{"compound": "InGaZnO4 (amorphous, low density, 5.53 g/cm³)", "system": "In atom (bonded to 5 O at 2.11 to 2.18 Å), pristine structure from quench run 8", "method": "HSE06 on r2SCAN geometries", "remark": "such values missed their lab check, which had only other elements; a learned potential made the glass", "nuclear quadrupole interaction constant C_Q(¹¹⁵In) [MHz]": 258}